DFT results

## thallium hexafluoroaluminate (space group #164)
GGA-PBE results
ρ: 6.30 g/cm^3
energy relative to competing phases: 2 meV/atom
crystal binding energy relative to isolated atoms: 4.14 eV per atom

## Rh2TaGa intermetallic (space group #225)
r²SCAN results
ΔE_f: -0.59 eV per atom

## yttrium nickel silicide (YNiSi3) (space group #65)
r²SCAN results
net magnetization: 0.00 Bohr magnetons per atom

## barium bismuth tantalum nitride (Ba2BiTaN2) (space group #11), no spin
r2SCAN+rVV10 results
ΔE_f: -1.16 eV per atom